First-principles data

Crystal & Space group & System & Functional & Remark & Result \\
\hline
wurtzite gallium(III) nitride & - & interstitial Be atom next to a Mn-on-Ga substitution, charge +2, Cs symmetry, local vibrational mode: the 2nd highest of 7 & RPBE at r²SCAN's lattice & - & harmonic wavenumber 820 1/cm \\
ordered Hf0.5Zr0.5O2 & Pc & Si-on-Hf substitution next to a La-on-Zr substitution, polar orthorhombic phase, Hf and Zr in alternate (001) planes, charge 0, spin 1/2, about C1 symmetry, nucleus: Si with 4 O at 1.66 to 1.70 Å, part of the defect, 2.81 Å from the atom with the most spin & HSE06 & a lower, rearranged state exists; the isotropic part lacks core polarization & ²⁹Si principal hyperfine coupling constant (smallest in magnitude) 0.84 MHz; middle principal silicon-29 HFC value by magnitude 2.06 MHz; largest-magnitude principal component of A(²⁹Si) 2.08 MHz \\
indium gallium oxide (amorphous, 1 In per 1 Ga) & - & O atom (neighbours Ga at 2.00 Å (which has 4 O), In at 2.15 Å (5 O), In at 2.24 Å (6 O), In at 2.39 Å (6 O); 2.19 Å from the defect) at an O vacancy (charge +2; the missing O was bonded to 1 In and 3 Ga; nearest metals Ga at 2.2 Å, Ga at 2.3 Å, Ga at 2.3 Å, In at 2.7 Å and Ga at 3.0 Å) & r2SCAN & such values missed their lab check; a learned potential made the glass & electric quadrupole coupling constant C_Q of the O-17 nucleus -1.81 MHz; quadrupole asymmetry parameter η 0.59 \\
zincite (zinc(II) oxide) & - & Pt-on-Zn substitution, neutral, 2 unpaired electrons, off-centre Pt & r2SCAN & rough, as an atom is too loosely held to be harmonic & Pt–O stretching force constant for the nearest O among the neighbors of Pt and of its initial site 8.6 eV/Å²; k_stretch(Pt–O) for the 2nd nearest O neighbouring Pt or its starting site 8.0 eV/Å²; longitudinal spring constant between platinum and its 3rd through 4th nearest oxygen atoms among the neighbors of its relaxed and initial positions 4.4 eV/Å² \\
amorphous 1:2:1 indium-gallium-zinc oxide & - & O atom (bonded to 2 Ga and 1 Zn; to 2 Ga and 2 Zn without the defect; 2.82 Å from the defect) at an O vacancy holding one H (charge -1; as H on metal; the missing O was bonded to 1 In, 1 Ga and 1 Zn; nearest metals Ga at 1.6 Å, Zn at 1.7 Å, In at 2.5 Å, Zn at 3.2 Å and Ga at 3.2 Å) & LAK on r²SCAN geometries & such values missed their lab check; a learned potential made the glass; metals trap two of the electrons, and in HSE06 such forms are almost never as stable as charge +1 & electric quadrupole coupling constant C_Q of the O-17 nucleus 4.23 MHz \\
SiMe3(NHSiMe3) adsorbed on hydroxylated hexagonal La2O3(0001), with 10.0 OH per nm² & - & molecularly adsorbed at 0.83 per nm² & r²SCAN+rVV10 & one of several forms of this termination; the surface is metastable, as it has a lower form; a bond of the surface opens & shortest interfacial H-La bond, adsorbate H to substrate La 2.99 Å; minimum H-bond length, adsorbate N-H···O (H···acceptor distance) 1.83 Å; largest change in N-H bond length on adsorption 0.029 Å \\
reaction Ru(tmm)(CO)3* → Ru(CH2C(CH)CH2)(CO)3* + H* on Ru(10-15) precovered with 2.4 tmm per nm² & - & 1.69 nm² cell, tmm: trimethylenemethane & r²SCAN+rVV10//rev-vdW-DF2 & the same calculation in rev-vdW-DF2 missed its lab check on clean surfaces' barriers; the barrier may be far too high, as the path may not begin at the reactant's lowest pose & transition-state level on the energy profile, with the gas-phase reactant as zero -3.10 eV; transition-state destabilisation relative to the clean surface, both energies referenced to the gas (positive = less stable) 1.59 eV \\
MgZnO2 (Pmc21) with Al on 3.12% of the Zn sites (6.6×10²⁰ cm⁻³) & - & ordered alloy, periodic array of neutral dopants, at the undoped r2SCAN lattice, no spin-orbit coupling & r2SCAN & not checked against measurements & computed band gap of the pristine host 2.659 eV \\
molybdenum phosphide (MoP) & P-6m2 & interstitial C atom, other low-energy C position, neighbors P ×1 and Mo ×3, 0.95 Å to the nearest regular P lattice site, off-site host P & r²SCAN+rVV10 on rescaled r²SCAN geometries & not checked against measurements & energy relative to the most stable r2SCAN site (C with 3 Mo and 6 P neighbors) excluding zero-point energy 0.10 eV \\
Au at the Σ5 (210)[001] symmetric tilt grain boundary in bcc Mo & - & substituting on the most compressed Mo site, one solute atom per 0.89 nm² & r2SCAN & this method missed its lab check & energy change on moving the solute from a substitutional site in bulk Mo to the segregation site -0.70 eV \\
RuO4 adsorbed on hydroxylated m-HfO2(001), 7.6 bridging OH nm⁻² & - & molecularly adsorbed at 0.95 per nm² & rev-vdW-DF2//r²SCAN+rVV10 & not checked against measurements & adsorption energy, negative when adsorption is favourable -0.51 eV \\
a single Ta adatom on V(110) & - & - & r²SCAN+rVV10 & this method missed its lab check on barriers; the slab's magnetism may be an artefact & E_d (hopping, easiest direction) 0.223 eV \\
2H-MoS2 (P63/mmc) with F on 6.25% of the S sites (2.3×10²¹ cm⁻³) & - & bulk layered crystal, periodic array of neutral dopants, at the undoped r2SCAN+rVV10 lattice, site symmetry m, no spin-orbit coupling & TASK on r²SCAN+rVV10 geometries & not checked against measurements; another form is close in energy, and other methods may prefer it; other states lie between the host-like edges; the band edge that is followed isn't the host's outermost in this method & computed doped-minus-undoped band gap difference using the host-like band edges 0.037 eV \\
wurtzite aluminum nitride & - & S-on-N substitution next to a Ge-on-Al substitution, charge +1, spin 1/2, about Cs symmetry, nucleus: N with 3 Al at 1.89 to 1.91 Å and 1 Ge at 1.91 Å, 1.91 Å from the atom with the most spin & r²SCAN on HSE06 geometries & this charge is never the stable one & C_Q(¹⁴N) 1.75 MHz; Voronoi atomic spin population ρ 0.098 electrons \\
bixbyite indium sesquioxide & - & Sn-on-In substitution next to a N-on-O substitution, ground-state configuration in each charge state & r2SCAN & not checked against measurements & (+/0) CTL above the VBM 0.75 eV; rate of change with pressure of E_T − E_V for the (+1/0) level -3 meV/GPa; pressure coefficient of the (+1/0) transition level relative to the conduction band, as depth below the CBM 37 meV/GPa \\
Ti substituting for Co at the coincidence interface of Si-terminated CoSi2(111) with Ru(0001) & - & one solute atom per 0.86 nm², matched at 7:13 surface cells, rotated by 5.2°, Ru strained by 2% and 2% & r2SCAN & this method missed its lab check; an idealized interface, with no sites tried inside the Ru; the conductor would break within itself first & Rice-Wang embrittlement energy per solute atom, signed negative for embrittlers and positive for cohesion enhancers, solute ending up on the CoSi2 fracture surface 0.70 eV; change in work of separation per unit area, solute on the CoSi2 fracture surface 0.13 J/m² \\
Zn-substituted GaSb (F-43m, 3.12% Zn occupancy on the Ga site, 5.5×10²⁰ cm⁻³) & - & ordered doping with neutral centers, lattice parameters constrained to undoped r2SCAN+rVV10 values, excluding spin-orbit coupling & r2SCAN & not checked against measurements & valence band maximum minus Fermi energy for the pristine crystal with an equal number of holes in the rigid-band picture 0.254 eV; Fermi-level density of states N(E_F) for the same number of holes in rigid host bands 3.4e+21 per eV per cm³ \\
initially bare α-Al2O3(1-102), after replacing 4.1 O per nm² by S & - & 1.22 nm² cell & HSE06//r²SCAN+rVV10 & - & change in the vacuum level from the unmodified surface, with potentials aligned deep in the slab 1.68 eV \\
bilayer of H-WSTe (Te-W-S from the bottom) on H-WSTe (S-W-Te from the bottom) midway between AbA BcB and AbA CaC stacking & - & stacking notation starts at the bottom, capitals mark anions & HSE06-D3(BJ) on r²SCAN+rVV10 geometries & not checked against measurements; sensitive to the layer spacing, which this method didn't relax & relative energy with respect to AbA BcB stacking 29.85 meV per unit cell \\
InAl3P4 & P-43m & Re on In's site, an ordered alloy & DD-RSH-CAM & - & ZPL position for electron capture by a center of charge +1 1.61 eV; d_FC (electron capture, initial charge state +1) 0.11 eV; peak photon energy emitted if electron capture by the +1 charge state is radiative 1.50 eV; PL FWHM (300 K, electron capture, initial charge +1) 0.18 eV \\
Si3H8/TaSi2(10-12) (Si termination, CH3O precoverage 7.9 nm⁻²) & - & 1.53 nm² surface supercell & rev-vdW-DF2 & the layer has a lower arrangement that the search missed; the search may have missed a lower arrangement of the layer; may include a further rebuilding of the surface; a rough estimate, and no saddle; the path's top lies elsewhere & energy required to push the molecule through the adsorbed layer, relative to the gas 2.13 eV \\
the reaction ScCp2Cl* → Sc(cyclo[CCHCHCHCH])CpCl* + H* on Al/Sc-terminated Al3Sc(111) precovered with 6.9 CH3 per nm² & - & 2.03 nm² cell & harmonic transition-state theory on RPBE//rev-vdW-DF2 & the barrier may be far too high, as the path may not begin at the reactant's lowest pose; the surface itself rearranges; the layer rearranges into a higher form than its reference, and a lower one may exist; may be too fast, as any rise to the separated fragments isn't counted; the reactant is unbound in this method, so this means little & log10 of the forward rate constant in s⁻¹ at 200 °C -9.4; log10 of the forward rate constant in s⁻¹ at 300 °C -5.5; log10 of the forward rate constant in s⁻¹ at 400 °C -2.8 \\
elementary step BH3* + Br* → BH2* + HBr* on W(110) & - & - & harmonic transition-state theory on optB88-vdW//rev-vdW-DF2 & the same calculation in rev-vdW-DF2 missed its lab check on barriers; a lower path, on which other bonds change too, may exist & lg(k_f/s⁻¹) at 200 °C, site-normalised, unit coverages -13.8; lg(k_f/s⁻¹) at 300 °C, site-normalised, unit coverages -8.8; lg(k_f/s⁻¹) at 400 °C, site-normalised, unit coverages -5.4; log10(k_rev/s⁻¹) at 300 °C, per site at unit coverages 8.5 \\
reaction Sc(N(CH3)2)* → Sc(CH3NCH2)* + H* on Sc/Si-terminated ScSi(010) (axes c < a < b) & - & - & harmonic transition-state theory on rev-vdW-DF2 & this method missed its lab check on barriers; the barrier may be too low, as DFT didn't follow the whole path & log10 of the forward rate constant in s⁻¹ at 200 °C 7.7; log10 of the forward rate constant in s⁻¹ at 300 °C 8.6; log10 of the forward rate constant in s⁻¹ at 400 °C 9.2; log10(k_rev/s⁻¹) at 300 °C, per site at unit coverages 3.9 \\
amorphous 10:1:1 indium-gallium-zinc oxide & - & O atom (bonded to 4 In; 3.78 Å from the defect) at interstitial H (charge -1; as a hydroxyl; nearest metals In at 2.6 Å, In at 2.6 Å, In at 2.8 Å, In at 2.9 Å and Zn at 2.9 Å) & r2SCAN & not checked against measurements; a learned potential made the glass; metals trap two of the electrons, and in HSE06 such forms are almost never as stable as charge +1; includes a lasting rearrangement of the glass; without the cell's charged background, about 0.2 eV higher per unit of positive charge; with the core hole its sign may differ & initial-state O 1s core-level shift (CLS) from the mean O binding energy in the defect-free film 0.11 eV; defect-induced initial-state shift in the O 1s binding energy of the same atom 0.06 eV \\
alpha-quartz silicon dioxide & P3_221 & interstitial Na atom next to a Hf-on-Si substitution, charge 0, spin 1/2, about C1 symmetry, nucleus: O with 2 Si at 1.61 Å, 3.35 Å from the atom with the most spin & HSE06 & this charge is never the stable one & smallest-magnitude principal value of the ¹⁷O hyperfine tensor -29.1 MHz; ¹⁷O A-tensor eigenvalue of intermediate magnitude -29.1 MHz; ¹⁷O HFC principal value A_ii (greatest in magnitude) -33.4 MHz; core-polarisation term of the isotropic ¹⁷O HFCC 0.39 MHz \\
the aqueous cleavage of the Si-O bond of SiF3-OSiH3 (a cluster model of SiO2) by water & - & no further explicit waters, etchant at 1 mol/L, associative path & ωB97M-V/SMD//B3LYP-D4 & this method missed its lab check & G_rel of the reactant complex (RC) at 25 °C, with the infinitely separated reactants set to zero 11.7 kJ/mol; Gibbs free energy change at 25 °C from the separated reactants to transition state 1 (Si-O bond-forming step) 23.0 kJ/mol; free energy of intermediate 1 (adduct) at 25 °C with respect to the separated reactants 19.1 kJ/mol; Gibbs free energy change from the isolated reactants to the second transition state (hydrogen transfer) at 25 °C 112.0 kJ/mol; relative free energy at 25 °C of the adduct formed as the second intermediate, with the sum of the isolated reactants set to zero 37.0 kJ/mol; ΔG(separated reactants → Si-O cleavage TS3) at 25 °C 39.3 kJ/mol \\
Ti2AlC & P6_3/mmc & diffusion of interstitial Ga & r2SCAN & - & Bader charge of Ga in the lowest-energy configuration -2.17 e; magnetic moment of Ga in the lowest-energy state 0 Bohr magnetons; relaxation volume Ω_rel of the lowest-energy state 10.5 Å3; shortest Ga–Al interatomic distance in the most stable configuration 2.36 Å; shortest Ga–Ti interatomic distance in the most stable configuration 2.84 Å \\
van der Waals heterostructure of monolayer GaS on polar monolayer Ga2S3 (α-In2Se3 structure) & - & 1×1 on 1×1 supercell, polar layer strained to match, polarization pointing away from GaS, which sits on the sixfold-coordinated side & optB86b-vdW & not checked against measurements; this method probably binds layers somewhat too strongly & energy per unit area required to separate the layers 19.95 meV Å⁻² \\
indium gallium oxide (amorphous, 2 In per 1 Ga) & - & In atom (bonded to 5 O; 2.87 Å from the defect) at an O vacancy with one H 2.6 Å away (charge -1; as H on metal; the missing O was bonded to 2 In and 1 Ga; the metals nearest to the vacant site are In at 1.4 Å, In at 1.9 Å, Ga at 2.2 Å, In at 3.4 Å and In at 3.4 Å) & r2SCAN & not checked against measurements; a learned potential made the glass; metals trap two of the electrons, and in HSE06 such forms are almost never as stable as charge +1; without the cell's charged background, about 0.2 eV higher per unit of positive charge; with the core hole its sign may differ & initial-state In 1s core-level shift (CLS) from the mean In binding energy in the defect-free film -0.09 eV; defect-induced initial-state shift in the In 1s binding energy of the same atom 0.19 eV \\
Tb-doped monoclinic ZrO2 (P21/c) with Tb on 6.25% of cation sites and charge-compensating vacancies on 1.56% of O sites & - & fully relaxed, single Zr30Tb2O63 SQS & LDA & not checked against measurements & energy difference from the polar Pca2_1 phase, E − E(Pca2_1) -28.1 meV per formula unit \\
monoclinic ZrO2(-111) hydroxylated to 4.5 bridged OH groups/nm² & - & surface O atom (bonded to H and Zr, and to Si of the adsorbate; 0.6 Å above the adsorbate-free surface's top heavy atom) beside intact adsorbed SiH4, areal coverage of 0.75 per square nanometer & PBEsol ΔSCF on r²SCAN+rVV10 geometries & its lab check passed, but had no case like this; a bond of the surface opens & O 1s binding energy (referenced to the vacuum level of the adsorbate-free surface, calibrated to one measured line) 536.91 eV; O 1s relative binding energy (substrate line set to zero) 2.08 eV \\